Simulation summary

At the vdW-DF2 level, BaAuP in I4₁md, #109 (cell parameters taken from BaAgP) (remark: doubtful: this method may have relaxed the cell to another structure than the given one) shows a calculated direct band gap of 0.400 eV.

At the DFT-PBEsol level, TaW₂Ru in F-43m, #216 (remark: doubtful) shows a mean Fermi speed of 4.191 10⁵ m/s.